DFT results

Within PBEsol, a Br_Te center (3-fold site) in Al₂Bi₂Te₃ (R-3m) (1 out of 12) is found to have a lattice parameter a of 4.070 Å, a cell length c of 42.00 Å, an average distance from the dopant site to its 3 nearest neighbors of 2.755 Å and a relative change in volume per atom of 0.678 %.
Within PBEsol, a P_C center in a sheet of C (1 out of 32) is found to have a lattice parameter a of 2.474 Å, a separation of the outermost nuclei along the surface normal of 1.260 Å, an average distance from the dopant site to its 3 nearest neighbors of 1.752 Å and a relative change in area per atom of 1.043 %.
Mg₃O₄Zn (Cm) (-1.5% biaxial strain in the (11-20) plane) was studied in PBEsol, where its lattice parameter a equals 5.602 Å, its unit cell dimension b equals 3.332 Å and its cell length c equals 10.03 Å.
Within PBEsol, AlAsBN (R3m) is found to have a lattice parameter a of 3.249 Å, a cell length c of 16.26 Å, a crystal density of 4.248 g/cm^3, an average nearest-neighbour interatomic distance of 1.791 Å and a shortest interatomic distance d_min of 1.582 Å.
GaIn₆Sb (P-6m2) was studied in PBE, where its lattice parameter a equals 6.660 Å and its cell length c equals 5.607 Å.
Within PBE, BaO₈P₂Sr₂ (R-3m) is found to have a lattice parameter a of 5.520 Å and a cell length c of 20.50 Å.
Pb substituting for Al in ScAlO3 (R32) (1 in 8) was studied in PBEsol, where its lattice parameter a equals 5.133 Å, its cell length c equals 13.68 Å, its average distance from the dopant site to its 6 nearest neighbors equals 2.291 Å and its relative change in volume per atom equals 3.661 %.
PtS₂Se₂Sn (Pm) was studied in PBE+D3(BJ), where its lattice parameter a equals 6.415 Å, its unit cell dimension b equals 3.709 Å and its cell length c equals 10.81 Å.
Within PBEsol, a Si_Al center (site 1 of 2) in AlBN₂ (P3m1) (-2% biaxial strain in the (0001) plane (indexed on the ordered cell), 1 in 8) is found to have a lattice parameter a of 2.785 Å, a cell length c of 9.418 Å, an average distance from the dopant site to its 4 nearest neighbors of 1.748 Å and a relative change in volume per atom of 0.085 %.
A Si_Ti center in rutile O₂Ti (P4₂/mnm) (1 out of 8) was studied in PBEsol, where its lattice parameter a equals 4.551 Å, its cell length c equals 2.920 Å, its average distance from the dopant site to its 6 nearest neighbors equals 1.828 Å and its relative change in volume per atom equals -2.949 %.
A C_N center (3-fold site) in N₂S₂SiV₂ (P-6m2) (-2.4% biaxial strain in the (0001) plane (indexed on the ordered cell), 1 in 8) was studied in PBE, where its lattice parameter a equals 2.948 Å, its cell length c equals 10.70 Å, its average distance from the dopant site to its 3 nearest neighbors equals 1.702 Å and its relative change in volume per atom equals 2.322 %.
Ce substituting for Ge (site 5 of 5) in SiGe5N8 (Pm) (1 in 10) was studied in PBEsol, where its lattice parameter a equals 8.164 Å, its unit cell dimension b equals 3.087 Å, its average distance from the dopant site to its 4 nearest neighbors equals 2.138 Å and its relative change in volume per atom equals 4.854 %.
Cl₃K₂Rb (I4/mmm) was studied in PBEsol, where its lattice parameter a equals 4.486 Å and its cell length c equals 18.98 Å.
C substituting for N (site 4 of 5) in Hf2ZrTi2N5 (Imm2) (20% C) was studied in r2SCAN, where its lattice parameter a equals 3.150 Å, its unit cell dimension b equals 4.474 Å, its cell length c equals 15.72 Å, its average distance from the dopant site to its 6 nearest neighbors equals 2.196 Å and its relative change in volume per atom equals 1.395 %.
A (101)-oriented film of SiTa₂ (ca. 10 Å thick) was studied in PBEsol, where its lattice parameter a equals 6.139 Å, its unit cell dimension b equals 7.940 Å, its average nearest-neighbour interatomic distance equals 2.565 Å and its separation of the outermost nuclei along the surface normal equals 8.166 Å.
Within PBEsol, RuNiSi4 (P4/mmm) is found to have a lattice parameter a of 3.844 Å, a cell length c of 5.659 Å, a crystal density of 5.404 g/cm^3, an average nearest-neighbour interatomic distance of 2.358 Å and a shortest interatomic distance d_min of 2.343 Å.
Within r2SCAN, a Zn_Pd center (12-fold site) in AsCdPd₅ (P4/mmm) (5% Zn doping) is found to have a lattice parameter a of 4.029 Å, a cell length c of 6.975 Å, an average distance from the dopant site to its 12 nearest neighbors of 2.832 Å and a relative change in volume per atom of -0.174 %.
Within PBEsol, a Zr_Lu center (next to 6 S) in FLuS (R-3m) (12.5% Zr doping) is found to have a lattice parameter a of 3.853 Å, an average distance from the dopant site to its 6 nearest neighbors of 2.599 Å and a relative change in volume per atom of -1.809 %.
Within r2SCAN, TiNbGe4 (F222) is found to have a lattice parameter a of 5.025 Å, a unit cell dimension b of 8.684 Å and a cell length c of 8.812 Å.
Within PBE+D3(BJ), WMoSe3Te (Pmn21) is found to have a lattice parameter a of 3.328 Å, a unit cell dimension b of 5.760 Å, a cell length c of 13.05 Å, a crystal density of 8.557 g/cm^3, an average nearest-neighbour interatomic distance of 2.560 Å and an average interlayer distance d of 6.524 Å.
Within PBE, AlGa₅Sb₆ (P3m1) is found to have a lattice parameter a of 4.406 Å and a cell length c of 21.49 Å.
Within r2SCAN, an As_P center in InPPd₅ (P4/mmm) (25% As doping) is found to have a lattice parameter a of 3.972 Å, a cell length c of 6.979 Å, an average distance from the dopant site to its 8 nearest neighbors of 2.484 Å and a relative change in volume per atom of 1.074 %.
Within r2SCAN, MgAl2TiO6 (P-3m1) is found to have a lattice parameter a of 2.998 Å and a cell length c of 13.90 Å.
Within LDA, Ag₃Sn (P-6m2) is found to have a lattice parameter a of 3.005 Å and a cell length c of 9.237 Å.